formula, space group, system, method, remark, E_surf [J/m^2]
Hf4MnRh3(110) surface, P4/mmm, film thickness 6.8 Å, HSE06 hybrid DFT, doubtful: it includes the strain energy of another functional's geometry, 1.52